Calculated properties

cassiterite (tin dioxide) by PBEsol -> calculated band gap Eg 0.88 eV; vs experimental value: band gap 3.7 eV (rutile, 0 K)
rhombohedral lithium gallium telluride (R3m), (11-20) facet, slab thickness = 8.7 Å by RPBE -> calculated band gap Eg 1.21 eV; vs experimental value: bulk LiGaTe2 (chalcopyrite, I-42d): band gap 2.41 eV (single crystal, 298 K)